DFT results

PET-OMAD-S (machine-learned potential) run on MgHfB4 in Pmmm finished: shear modulus (Hill average) = 174.4 GPa, Young's modulus (Hill average) = 403.2 GPa, Poisson's ratio (Hill average) = 0.156
HSE06@PBE run on GaAlAsSb in P3m1, (11-20) surface, 6.2 Å film finished: electron affinity = 4.42 eV